First-principles data

Crystal	Space group	Case	Method	Remark	Result
Al4GaNPAs3	Cm, no. 8	-	DFT-PBEsol	-	lowest ω_opt(Γ) (< 0 if imaginary) 71.36 1/cm
ordered In0.5Ga0.5N	P3m1, no. 156	under uniaxial strain of -1% in the [0001] direction	DFT-PBEsol	-	cell volume per atom 13.3 A^3/atom
ordered Rb0.5Cs0.5O3	Cmmm, no. 65	-	AM05	-	lowest ω_opt(Γ) (< 0 if imaginary) 25.17 1/cm
CaIrRuSn2	I-4m2	-	hybrid DFT (HSE06)	-	calculated band-gap energy 0.00 eV
VPt5	Cmmm	-	PET-OMat-S (machine-learned potential)	without LO-TO splitting	maximum zone-center phonon frequency (no LO-TO splitting) 202 1/cm
MgZnO2	P4/mmm	-3% uniaxial strain along [110]	DFT (r2SCAN)	-	lattice parameter along the a axis 2.972 angstrom; c-axis lattice parameter 4.277 angstrom; ρ 5.354 g cm⁻³; average nearest-neighbor distance 2.058 angstrom; smallest first-neighbour distance of oxygen 2.058 angstrom; largest O–ligand distance in the first coordination shell 2.144 angstrom
Pt2Cu2AsPS4	Cm, no. 8	at 8 GPa	MACE-MPA-0 (machine-learned potential)	-	lowest ω_opt(Γ) (< 0 if imaginary) 85.32 1/cm
In2GaAsBi2	I-4m2, no. 119	same cell size and shape as In2GaAsSb2	DFT (r2SCAN)	-	lowest ω_opt(Γ) (< 0 if imaginary) 24.16 1/cm
Mg2Co3Ga	R-3m, no. 166	biaxial ε∥ = +2%, (0001) plane	DFT-PBEsol	-	lowest ω_opt(Γ) (< 0 if imaginary) 129.8 1/cm
ZnTl2SnAs4	I-42m, no. 121	-	DFT (LDA)	-	cell volume per atom 26.5 A^3/atom
SnGe3	I-42d	-	r2SCAN+rVV10+SOC	-	cell volume per atom 25.3 A^3/atom
TaNb2C2	Immm	-	HISS+SOC	-	calculated band-gap energy 0.00 eV
GaAl2P3	Immm, no. 71	-	DFT (LDA)	-	mean density of states in a window of roughly ±0.2 eV centred on EF 0.427 states/eV per atom
FeCo4Mn	P6/mmm, no. 191	under uniaxial strain of -2.4% in the [0001] direction	DFT-PBEsol	doubtful	magnetic moment 0.63 Bohr magnetons per atom
CdIn2GeSbAs3	Cm, no. 8	-	DFT (r2SCAN)	-	cell volume per atom 28.4 A^3/atom
KSrBiBr6	P312, no. 149	-	DFT (r2SCAN)	-	lowest ω_opt(Γ) (< 0 if imaginary) 16.37 1/cm; average high-frequency dielectric constant 3.124; isotropically averaged refractive index n(λ → ∞) 1.768; Δn (ne − no) -0.079